{"compound": "CaMgPb", "space_group": "F-43m", "method": "DFT (r2SCAN)", "theoretical Eg [eV]": 0.82}
{"compound": "Mn1 Na1 O2", "space_group": "P2₁/c", "method": "r2SCAN+U+rVV10", "magnetic moment per atom [μ_B/atom]": 0.00}
{"compound": "YbAl2O4Cl", "space_group": "P4/mmm", "system": "U: 5, valence: 3", "method": "r2SCAN+U, with Yb³⁺ and U = 5 eV", "r2SCAN+U energy of the highest occupied 4f state [eV]": -3.3, "lowest-lying empty 4f level position calculated with r2SCAN + Hubbard U [eV]": 2.5}
{"compound": "Al1 Ca1 Lu1 O4", "space_group": "C2/m", "method": "DFT (r2SCAN)", "V/N [Å³ per atom]": 11.0}